{"compound": "Fe4Pt4Ni", "space_group": "I4/mmm, No. 139", "method": "HSE12", "net magnetic moment [μB per atom]": 1.78}
{"compound": "TaCo", "space_group": "Immm, No. 71", "method": "r2SCAN meta-GGA", "volume [Å³ per atom]": 14.2}
{"compound": "CdTiSO6", "space_group": "P-31c, No. 163", "method": "mBJ", "hole mass (harmonic mean over directions) [m_e]": 1.792}
{"compound": "MnFe8Ni3", "space_group": "Pmmm", "system": "at 10 GPa", "method": "OFR2", "density of states within about 0.4 eV of the Fermi level [states/eV per atom]": 0.902, "spin polarisation near the Fermi level [%]": -43.69, "largest spin moment on one atom [μB]": 3.190}